Al2TaNbO8 (space group Immm) by PBEsol → hole mass (harmonic mean over directions) 1.643 m_e
KCoO2 (space group Cmme, No. 67), -1% biaxial strain in the (110) plane by PBEsol (remark: doubtful) → hole mass (harmonic mean over directions) 1.012 m_e
Hf2PtCu (space group P4/mmm, No. 123) by LDA (remark: doubtful) → density of states within about 0.2 eV of the Fermi level 0.764 states/eV per atom
Cd2HgTe3 (space group I-4m2, No. 119) by HSE06 → calculated smallest direct gap 0.847 eV
Ba2ZrSnO6 (space group Fm-3m), +3.6% shear strain between [001] and [110] by r²SCAN (remark: doubtful) → hole mass (harmonic mean over directions) 1.252 m_e
Nb2CoCu (space group Pm, No. 6) by PBE → density of states within about 0.2 eV of the Fermi level 0.985 states/eV per atom, mean Fermi velocity 2.788 10⁵ m/s
Li2SbNbO6 (space group P4/m, No. 83) by SevenNet-l3i5 (machine-learned potential) → shear modulus (Hill average) 89.77 GPa, Young's modulus (Hill average) 221.5 GPa, elastic constant C11 220.8 GPa, elastic constant C12 112.9 GPa, elastic constant C13 47.10 GPa, elastic constant C33 407.8 GPa
HfTiSi2 (space group P2_1/m, No. 11), -0.8% uniaxial strain along [100] by PBE → volume 16 Å³ per atom